gas-phase ligand exchange MoH2Cp2 + Zn(C2H5)2 → MoH(C2H5)Cp2 + ZnH(C2H5)
functional: ωB97M-V//ωB97X-D3(BJ)
Eckart κ(T) for the highest transition state at T = 100 °C: 1
Eckart κ(T) for the highest transition state at T = 200 °C: 1
Eckart κ(T) for the highest transition state at T = 300 °C: 1
Eckart κ(T) for the highest transition state at T = 400 °C: 1

gas-phase dissociative electron attachment e⁻ + Hf(SiH3)(OMe)3 → Hf(SiH3)(OMe)2⁻ + OCH3
functional: B2GP-PLYP-D3(BJ)//ωB97X-D3(BJ)
remark: not checked against measurements
thermodynamic threshold (T = 0 K): 4.95 eV

Si(100)-(2×1) with the dangling bond of every dimer atom saturated by one Cl, surface Si atom (bonded to 3 Si, and to F of the adsorbate; 3.3 Å below the adsorbate-free surface's top heavy atom) beside reacted ClF3 (split into Cl (on Si) and 3 × F (on Si)), θ = 0.85 nm⁻²
functional: PBEsol ΔSCF on r2SCAN+rVV10 geometries
remark: other products may be lower
Si 2p3/2 BE (vs. E_vac of the adsorbate-free surface, one-point calibration to experiment): 105.91 eV
Si 2p3/2 core-level shift with respect to the substrate line: 0.90 eV

monoclinic β-Ga₂O₃ (C2/m) with 4.17% of the Ga atoms replaced by In (1.6×10²¹ cm⁻³), periodically repeated neutral dopants, site with 6 O neighbors and point symmetry m, r2SCAN lattice constants of the pristine host, no SOC
functional: TASK on r2SCAN geometries
remark: not checked against measurements
electron–dopant coupling strength (RMS matrix element × cell volume, Δk = 0.67 Å⁻¹, 1.21 eV from the CB edge): 4 eV Å³

BH₃(ads) → BH₂(ads) + H(ads) on Mo(110) at an O precoverage of 10.7 nm⁻², simulation cell of 1.12 nm² in the surface plane
functional: RPBE//rev-vdW-DF2
remark: not checked against measurements; the layer rearranges into a higher form than its reference, and a lower one may exist; the layer rearranges into a lower form than its reference; the layer has a lower arrangement that the search missed
ΔE_rxn (species adsorbed separately): -0.28 eV

c-[CCCH(O)CHCHCH]* → CHCHCHCCCHO* on Ru(10-11)
functional: rev-vdW-DF2
remark: not checked against measurements
ΔE_rxn (species adsorbed separately): -0.74 eV

Σ13 (510)[001] symmetric tilt grain boundary in CsCl-type IrAl
functional: r2SCAN
min. Al-Al interatomic distance, d_min: 2.58 Å
smallest distance between an aluminum atom and any iridium atom: 2.47 Å
min. Ir-Ir interatomic distance, d_min: 2.60 Å

1,2,4-triazole adsorbed on hydroxylated anatase TiO2(001), with 4.7 terminal OH per nm², adsorbed as the whole molecule, 0.78 per square nanometre
functional: HSE06-D3//r2SCAN+rVV10
remark: not checked against measurements; the real surface's reconstruction is left out
binding energy to the surface (negative if bound): -1.12 eV

[Ga(NH₂OH)(H₂O)₅]³⁺ dissolved in water, octahedral, singlet, ligand bound by 1 O on N, protonated at amine N; ligand, in any protonation state: hydroxylamine
functional: B3LYP-D4/C-PCM with no outer waters
bond length from Ga to the ligand's O on N: 1.917 Å
length of the shortest Ga–OH₂ bond: 2.009 Å
length of the longest gallium–water bond: 2.027 Å

wurtzite GaN with Sc on 50% of the cation sites, (0001) film at 0% biaxial strain, one quasi-random Ga24Sc24N48 cell
functional: LDA
remark: not checked against measurements
open-circuit LA velocity along c, v_L^D: 6.46 km s⁻¹

WO₂Cl₂ adsorbed on the Si-terminated (112) surface of tetragonal WSi₂
functional: RPBE//rev-vdW-DF2
remark: the same calculation in rev-vdW-DF2 missed its lab check
ΔE_ads (negative for stable adsorption): -1.45 eV
ΔE_form (ref. W(s), HCl(g), H₂O(g), H₂(g)): -2.44 eV

gaseous InCl2, name: indium dichloride
functional: binary-encounter-Bethe (BEB) theory on Hartree-Fock orbitals with an ωB97M-V threshold
remark: not checked against measurements
total cross section for ionization by electron impact at 10 eV: 0.0906 Å²
total cross section for ionization by electron impact at 12 eV: 0.298 Å²
total cross section for ionization by electron impact at 15 eV: 1.65 Å²
total cross section for ionization by electron impact at 20 eV: 4.19 Å²
total cross section for ionization by electron impact at 30 eV: 7.16 Å²
total cross section for ionization by electron impact at 50 eV: 9.62 Å²

O₂_i molecule in a-In-Ga-Zn-O at an In:Ga:Zn atomic ratio of 3:2:1, void-adjacent site, q = 0 geometry: triplet O₂, d(O–In) = 2.63 Å, no metal bond on the second O, E_F = E_CBM, referenced to gas-phase O₂
functional: HISS
remark: a learned potential made the glass; not checked against measurements, and a related check on crystals missed; without dispersion; one site in one model
defect formation energy E^f[X^q] for q = 0: 0.93 eV
defect formation energy E^f[X^q] for q = -1: -0.69 eV
defect formation energy E^f[X^q] for q = -2: -1.27 eV

amorphous Al2O3 with 7.2 OH per nm², reaction WF6 → WF5* + F*, 1.11 nm² cell, gas at 10 Pa
functional: transition-state theory on rev-vdW-DF2//r2SCAN+rVV10
remark: this method missed its lab check on sticking probabilities; a higher saddle may lie on the way; includes a surface proton's move; one patch of a glass that a learned potential made; other bonds change too; the product can fall back, so it assumes a further step that takes 1 s; the saddle may be that of another motion; the slab has a lower form
log10 of the net rate per site in s⁻¹ at 150 °C, for this reaction in the absence of competing ones: -0.2
log10 of the net rate per site in s⁻¹ at 250 °C, for this reaction in the absence of competing ones: -2.0
log10 of the net rate per site in s⁻¹ at 350 °C, for this reaction in the absence of competing ones: -3.8
log10 of the net rate per site in s⁻¹ at 450 °C, for this reaction in the absence of competing ones: -5.1

HfNCl₂* → HfCl₂* + N* on the Hf/N-terminated HfN(100) surface
functional: RPBE//rev-vdW-DF2
remark: this method puts whole depositions too far uphill; the program warned about an electronic state
ΔE_rxn (species adsorbed separately): 2.37 eV

O_i near the interfaces of HfO₂ with a SiO₂ interlayer on Si(001), 1.4 Å into the amorphous SiO2 from interface 1, the upper (001) face of Si against SiO2, bonded to 2 Si at charge 0
functional: HSE06
remark: one site in one model; shallow levels aren't counted; the defect moves or rebonds away from this site
Fermi-level-independent charge state within the band gap of Si: 0.00 e

gas-phase dissociative ionization e⁻ + GeMe(NH2)3 → GeMe(NH2)2 + NH2⁺ + 2 e⁻
functional: B2GP-PLYP-D3(BJ)//ωB97X-D3(BJ)
remark: not checked against measurements
thermodynamic threshold (T = 0 K): 14.82 eV

gas-phase reaction Hf(CH3)2Cp2 + cyclo[OSiH2OSiH2OSiH2OSiH2] → Hf(OSiH2OSiH2OSiH2OSiH2CH3)(CH3)Cp2, second reactant: a molecular model of a siloxane ring of four Si; surface modeled: silica
functional: ωB97X-D3(BJ)
S(products) − S(reactants) at 298 K and 1 bar: -178.3 J/(mol K)
ΣZPE(products) − ΣZPE(reactants): 6.0 kJ/mol

reaction Ru(acac)2(CO)2* → Ru(CH3C(O)CC(CH3)O)(acac)(CO)2* + H* on Al-terminated RuAl(100), acac: acetylacetonate
functional: r2SCAN+rVV10//rev-vdW-DF2
remark: the same calculation in rev-vdW-DF2 missed its lab check
reaction barrier measured from the adsorbed reactant: 0.81 eV
energy of the activated complex relative to the reactant in the gas phase: -3.08 eV

hydroxylated (-111) surface of monoclinic ZrO₂ with 4.5 bridging OH groups per nm², surface O atom (bonded to O and 3 Zr; 2.7 Å below the adsorbate-free surface's top heavy atom) beside reacted XeF2 (split into Xe (with no bond to the surface) and 2 × F (on Zr)), θ = 0.75 nm⁻²
functional: r2SCAN+rVV10
remark: other products may be lower
internuclear distance of the oxygen-oxygen bond: 1.46 Å
shortest O–Zr bond: 2.26 Å
longest O–Zr bond length: 2.36 Å

methylated amorphous SiO₂ as a model for SiOCH, with 2.8 Si–CH₃ nm⁻² and 1.4 OH nm⁻², TaCl5 adsorbed on a full inhibitor layer of (dimethylamino)trimethylsilane (bound by SiMe3(NMe2) + H* → SiC3H9* + C2H7N; 0.7 per nm²), 1.45 nm² supercell, gas pressure 10 Pa
functional: transition-state theory on ωB97M-V//r2SCAN+rVV10
remark: not checked against measurements; one patch of a glass that a learned potential made; the slab may have a lower form; with estimated vibrations
log10 of the fractional coverage of physisorbed or chemisorbed intact molecules in equilibrium with the gas at 400 °C, not counting reactions: -9.3

the gas-phase ion-pair formation e⁻ + WO3 → WO2⁺ + O⁻ + e⁻
functional: r2SCAN-D4//ωB97X-D3(BJ)
remark: not checked against measurements
thermodynamic threshold (T = 0 K): 13.57 eV

amorphous InGaZnO₄ generated with a cooling rate of 3 K/ps, H atom (neighbours Zn at 1.66 Å (which has 3 O), In at 2.13 Å (4 O); nearest O at 2.61 and 2.68 Å) at an O vacancy holding two H (charge 0; as two H on metals; the missing O was bonded to 3 In and 1 Zn; nearest metals Zn at 1.9 Å, In at 2.2 Å, In at 2.2 Å, In at 2.3 Å and Ga at 3.1 Å)
functional: HSE06 on r2SCAN geometries
remark: such values missed their lab check, which had only other elements; a learned potential made the glass
²H C_Q: 0.061 MHz
asymmetry parameter η of the electric field gradient tensor: 0.15

a-InGaZnO (In:Ga:Zn = 3:1:1), O atom (bonded to 2 In and 1 Ga; 2.82 Å from the defect) at an O vacancy (charge 0; the missing O was bonded to 3 In; nearest metals In at 1.7 Å, In at 1.8 Å, In at 2.2 Å, In at 3.2 Å and Ga at 3.6 Å)
functional: r2SCAN
remark: not checked against measurements; a learned potential made the glass; with the core hole its sign may differ
initial-state O 1s binding energy relative to the average for oxygen in the defect-free film: 0.18 eV
O 1s binding energy shift in the initial-state approximation, relative to the same atom without the defect: 0.13 eV